Q: What does HSE06 give for Sn substituting for Mg in MgRhSb [F-43m] (1 in 8)?
A: The energy of substitution is 0.11 eV.